Calculated properties

We ran PBEsol on HSE06 geometries on the model's 40 As atoms bonded to four Al in the AlAs in a stack of AlAs grown pseudomorphically on GaAs(001) (remark: atoms' shifts narrowly missed their lab check; one small model of the interface; includes this model's interface dipole) and found that its mean initial-state As 3d binding energy shift relative to the average in the GaAs interior is -0.34 eV, its lowest initial-state contribution to the arsenic 3d chemical shift from the mean peak position inside the GaAs is -0.35 eV and its max ΔBE(As 3d), initial state only, vs. the mean line inside the GaAs is -0.33 eV.